Simulation summary

vacancy-ordered double perovskite Cl₆Cs₂Te in Fm-3m by r²SCAN+rVV10 → ΔH_f -1.61 eV per atom
CaGe₂O₅ in Pbam by DFT-r2SCAN → ΔH_f -2.29 eV per atom